First-principles data

[r2SCAN+D3(BJ)-ATM] SrAl4O7 (space group C2/c), Se substituting for Al (site 1 of 2), 1 in 8: cell spin magnetic moment = 1 μ_B